demicheleite-(Br) (BiSBr) in Pnma / rVV10 / effective mass of electrons 0.37 m_0
Ge4SnSiN8 in R3m, biaxially strained by +0.5% in the (0001) plane / r²SCAN / effective mass of electrons 0.42 m_0
PbFCl-type SrFBr, [001], [110] shear strain component = +3.6% / LDA / effective mass of electrons 0.50 m_0
CdZnS2 in P3m1, biaxially strained by +4.5% in the (11-20) plane / LDA / effective mass of electrons 0.13 m_0
NaLuHf2O6 in Pmm2 / GGA-PBE / effective mass of electrons 0.44 m_0
Hf2SnS5Se, 2D sheet / GGA-PBEsol / effective mass of electrons 0.45 m_0
K2TaVO6 in Amm2 / LDA / effective mass of electrons 0.73 m_0
GaAl6Sb7 in I-4m2, biaxially strained by +1% in the (001) plane / GGA-PBE / effective mass of electrons 0.15 m_0